| formula | space group | system | functional | remark | result |
|---|---|---|---|---|---|
| hcp rhodium metal | - | - | DFT (PBEsol) | - | mean density of states in a window of roughly ±0.2 eV centred on E<sub>F</sub> 1.587 states/eV per atom |
| niobium arsenide (NbAs) | I4<sub>1</sub>md, #109 | molybdenum substituting for niobium, site fraction 1/18 | DFT (PBEsol) | - | energy of substitution 0.9 eV |
| AgInBi | Imm2, #44 | (0 1 0) surface plane, 8.4 Å thick | r2SCAN meta-GGA | doubtful: it includes the strain energy of another functional's geometry | surface energy γ 0.2 J m⁻² |
| L12 NiAu<sub>3</sub> | - | (1 1 1) surface plane, 6.8 Å thick | DFT (PBEsol) | - | surface energy γ 1.2 J m⁻² |
| In<sub>2</sub>Ga<sub>3</sub>As<sub>5</sub> | C2, #5 | - | PET-OMat-S (machine-learned potential) | - | E<sub>f</sub> -0.3 eV/atom |
| Al<sub>3</sub>In | Pm-3m, #221 | - | TPSS | - | cell volume per atom 19 Å^3/atom |
| WMoSe<sub>4</sub> | Pmma, #51 | two-dimensional crystal, 2L | DFT-LDA | - | VBM depth below vacuum 5.4 eV |
| tin carbide (SnC) | P3m1, #156 | nitrogen substituting for carbon (site 1 of 5), with 6.67% nitrogen | TPSS | doubtful: the moment doesn't fit the electron count, so bands are partly filled on this k-mesh | total spin magnetic moment of the cell 0.588 μB; largest local spin magnetic moment μ<sub>spin</sub> 0.044 μB |
| chromium tantalate (CrTaO<sub>4</sub>) | Cmmm, #65 | hafnium substituting for tantalum, site fraction 1/4 | PW91 | - | total spin magnetic moment of the cell 11 μB; largest local spin magnetic moment μ<sub>spin</sub> 2.651 μB |
| Ga<sub>3</sub>Al<sub>3</sub>As<sub>2</sub>PSb<sub>3</sub> | P31m, #157 | (10-10) surface plane, 12.5 Å thick | PET-OMat-S (machine-learned potential) | - | surface energy γ 0.4 J m⁻² |
| CdZn | - | slab model of the (11-20) surface, approx. thickness 9 Å, In instead of the outermost Cd | DFT (PBE) | doubtful | work function Φ 4.1 eV |
| HfZr<sub>2</sub>CN<sub>2</sub> | Immm, #71 | - | r²SCAN+rVV10 | - | mean density of states in a window of roughly ±0.2 eV centred on E<sub>F</sub> 0.256 states/eV per atom |
| In<sub>3</sub>PAs<sub>2</sub> | Imm2, #44 | germanium substituting for indium (next to 2 As and 2 P), with 16.7% germanium | r2SCAN meta-GGA | - | computed energy gap between occupied and unoccupied states 0.000 eV |
| baddeleyite (zirconium dioxide) | - | - | DFT (PBE) | - | shortest interatomic distance 2.058 Å |
| Pb4SnSeTe4 | R3m | (11-20) surface, 9.1 Å film | DFT (PBE) | - | VBM depth below vacuum 4.7 eV |
| VNiSi | P-62m, #189 | - | r2SCAN meta-GGA | not the ground state | mean density of states in a window of roughly ±0.4 eV centred on E<sub>F</sub> 0.626 states/eV per atom; spin polarization P close to the Fermi level 25.67 %; largest local spin magnetic moment μ<sub>spin</sub> 1.198 μB |